[r2SCAN meta-GGA] cubic CaRh3O4 (Pm-3n, no. 223), point defect V_Rh×, supercell of 32 atoms: mean outward relaxation of the nearest neighbours around the defect = 0.106 Å, maximum host-atom displacement Δr_max = 0.153 Å
[r2SCAN meta-GGA] rhombohedral Mg4YCu2 (R-3m, no. 166), point defect V_Y×, supercell of 28 atoms: mean outward relaxation of the nearest neighbours around the defect = -0.330 Å, maximum host-atom displacement Δr_max = 1.804 Å
[r2SCAN meta-GGA] VCr3 (P4/mmm), neutral Cr vacancy (next to 8 Cr), 32-atom cell: mean outward relaxation of the nearest neighbours around the defect = -0.027 Å, maximum host-atom displacement Δr_max = 0.028 Å
[HSE06 hybrid DFT] MgZrTiO5 (Cm), neutral O vacancy (site 5 of 10), 48-atom cell: mean outward relaxation of the nearest neighbours around the defect = 0.044 Å, maximum host-atom displacement Δr_max = 0.079 Å
[r2SCAN meta-GGA] monoclinic FeCo3B4 (Pm, no. 6), point defect V_Fe×, supercell of 32 atoms: mean outward relaxation of the nearest neighbours around the defect = -0.027 Å, maximum host-atom displacement Δr_max = 0.089 Å
[r2SCAN meta-GGA] tetragonal ordered Ta1.5Nb0.5Mo (P4/mmm, no. 123), point defect Nb_Ta× (14-fold site), supercell of 24 atoms: mean outward relaxation of the nearest neighbours around the defect = -0.001 Å, maximum host-atom displacement Δr_max = 0.010 Å
[r2SCAN meta-GGA] Ge7Si5 (Pm), neutral Ge vacancy (site 1 of 7), 24-atom cell: mean outward relaxation of the nearest neighbours around the defect = -0.069 Å, maximum host-atom displacement Δr_max = 0.306 Å
[r2SCAN meta-GGA] trigonal Cs2PdTeO6 (P-3m1, no. 164), point defect V_Cs×, supercell of 30 atoms: mean outward relaxation of the nearest neighbours around the defect = 0.035 Å, maximum host-atom displacement Δr_max = 0.170 Å
[r2SCAN+D3(BJ)] Hf2ZrTiSe8 (P3m1), neutral Se vacancy (site 6 of 8), 36-atom cell: mean outward relaxation of the nearest neighbours around the defect = 0.303 Å, maximum host-atom displacement Δr_max = 0.328 Å
[r2SCAN meta-GGA] orthorhombic Mg5Zn2In (Fmmm, no. 69), point defect V_Mg× (4-fold site), supercell of 32 atoms: mean outward relaxation of the nearest neighbours around the defect = -0.092 Å, maximum host-atom displacement Δr_max = 0.133 Å
[HSE06 hybrid DFT] monoclinic GaAlSSe2 (Cc, no. 9), point defect V_Al×, supercell of 30 atoms: mean outward relaxation of the nearest neighbours around the defect = -0.316 Å, maximum host-atom displacement Δr_max = 1.519 Å
[r2SCAN meta-GGA] Sc6Ag5Bi (Immm), neutral Ag vacancy (site 1 of 3), 24-atom cell: mean outward relaxation of the nearest neighbours around the defect = -0.028 Å, maximum host-atom displacement Δr_max = 0.065 Å